Computed values

thermal ALD of Ir on Ir(211) from Ir(CH2CHCHCH2)Cp, then O2, then H2 (doses: 10 Pa for 2 s then 100 Pa for 10 s then 100 Pa for 10 s, with 5 s purges) was studied in a mean-field microkinetic model on rev-vdW-DF2 (worse than guessing on published processes) (remark: this model missed its lab check; every site acts as a step edge in the model; the precursor already loosens a ligand as it lands; the model has no sink for the precursor's carbon, so any that stays limits growth; by-products leave only because the model's crowding weakens their binding; self-limited growth), where its net Ir loading per cycle at T = 300 °C equals 14 atoms/nm².